DFT results

DFT (r2SCAN) predicts that an O atom (bonded to 2 In and 1 Zn at 1.95 to 2.07 Å) in low-density amorphous InGaZnO₄ (5.24 g/cm³) (defect-free, melt-quenched sample 6) (remark: such values missed their lab check; a learned potential made the glass) has a C_Q(¹⁷O) of 4.28 MHz and a ηQ of 0.68.